Calculated properties

Q: What does PBEsol give for a neutral C-site vacancy (VC) in rhombohedral Zr2CSe in #166 (28-atom supercell, elemental reference states)?
A: The formation energy is 3.19 eV.

Task: estimate the PBE result for tetragonal sodium manganese phosphide NaMnP in #129.
Answer: volume 16.6 Å³ per atom

Task: estimate the PBE result for monoclinic AgIn intermetallic in #12.
Answer: shortest distance between two atoms 2.909 Å

Task: estimate the revTPSS result for a neutral N-on-C antisite in Hf4C3N in Pm-3m (32-atom cell).
Answer: density of states within about 0.4 eV of the Fermi level 0.187 states/eV per atom

Q: What does r2SCAN give for orthorhombic Ru3Os intermetallic in #44 (remark: doubtful: it includes the strain energy of another functional's geometry)?
A: The energy of mixing from Os and Ru in the P63/mmc structure is -7.946 meV/atom.

Q: What does LDA give for the (010) surface of MoPt2-type Pt2V (film 7.6 angstroms in thickness)?
A: The work function is 5.12 eV.

Task: estimate the PBEsol result for orthorhombic hafnium titanium vanadium oxide HfTiV2O8 in #21.
Answer: density of states within about 0.4 eV of the Fermi level 0.429 states/eV per atom, spin polarisation near the Fermi level 89.34 % and largest spin moment on one atom 0.769 μB

Q: What does GLLB-SC give for Sc3YGaN5 in Cmcm?
A: The theoretical band gap is 1.51 eV.

Q: What does HSE06@PBE give for the (110) surface of cubic cesium hexafluorosilicate in #225 (film 9.4 angstroms in thickness)?
A: The electron affinity is 1.15 eV.

Q: What does LDA give for Cl substituting for S (site 4 of 5) in W4S5Se3 in P3m1 (1 in 15) (remark: doubtful)?
A: The net spin moment of the cell is 0.001 μB and the largest spin moment on one atom is 0.000 μB.

Task: estimate the PBEsol result for the (11-20) surface of hexagonal-diamond Ge in P63/mmc (6.0 Å film, hydrogen-capped).
Answer: distance between the film's outermost nuclei other than H 3.920 Å and shortest distance between two atoms other than H 2.438 Å

Q: What does r2SCAN give for the (110) surface of MnCoB4 in Pmm2 (9.4 Å film)?
A: The work function is 5.20 eV.

Q: What does optB88-vdW give for an ultrathin sheet of monoclinic tungsten rhenium selenide WReSe4 in #8 (3-layer)?
A: The theoretical band gap is 0.00 eV.

Q: What does PBE give for trigonal Si3GeO8 in #156 (remark: doubtful: it includes the strain energy of another functional's geometry)?
A: The energy of mixing from SiO2 and GeO2 in the P63/mmc structure is 11.98 meV/atom.

Task: estimate the PBEsol result for trigonal TaSi3C2Ge2 in #156.
Answer: volume 15.5 Å³ per atom

Task: estimate the PBEsol result for cubic hafnium scandium nitride Hf3ScN4 in #221.
Answer: density 11.69 g/cm³, mean distance to the nearest neighbour 2.244 Å, lattice constant a 4.488 Å, mean distance from Hf to its 6 nearest neighbours 2.244 Å and mean distance from Sc to its 6 nearest neighbours 2.244 Å

Q: What does PBE give for C15 Pd2Sr?
A: The density of states within about 0.4 eV of the Fermi level is 0.430 states/eV per atom.

Task: estimate the MACE-MPA-0+D3(BJ) (machine-learned potential) result for monoclinic gallium indium nitride Ga3InN4 in #8.
Answer: volume 12.4 Å³ per atom

Q: What does PBE+D3(BJ) give for an As substitutional on S (AsS) (site 1 of 3) in monoclinic Sn4S3Se5 in #6 (1-in-6 replacement) (remark: doubtful)?
A: The substitution energy is 1.47 eV.

Q: What does PBE give for the (001) surface of tetragonal palladium selenide Pd4Se in #114 (film 5.6 angstroms in thickness)?
A: The work function is 4.75 eV.

Q: What does PBEsol give for the (100) surface of BaSeO3 in P21/m (8.9 Å film)?
A: The ionization energy is 5.01 eV.

Task: estimate the optB88-vdW result for an ultrathin sheet of trigonal GaInSeTe in #156 (3-layer).
Answer: theoretical smallest direct gap 0.426 eV

Q: What does r2SCAN give for monoclinic Mo3WTe2S6 in #6?
A: The hole mass (harmonic mean over directions) is 0.955 m_e.

Q: What does PBE give for a sheet of WMoTe4 in Pmma (1 layer) (remark: doubtful: it includes the strain energy of another functional's geometry)?
A: The formation energy is -0.18 eV per atom.